[GFN1-xTB (tight binding)] Ga4Al4P3As5 [Cm, #8]: lowest optical phonon at the zone centre (negative if imaginary) = 49.24 cm⁻¹
[LDA] TaWS3Te [P3m1], +3% uniaxial strain along [1-100], other dimensions held: density of states within about 0.2 eV of the Fermi level = 0.444 states/eV per atom